DFT results

F-43m AlAs containing 3.4×10²⁰ cm⁻³ of Mg_Al defects (1.56% of Al sites), periodic array of neutral dopants, at the undoped r2SCAN lattice, no spin-orbit coupling | LAK on r²SCAN geometries (remark: the same calculation in HSE06 missed its lab check) | hole optical mass 0.621 m₀ | unscreened free-carrier plasma energy 0.870 eV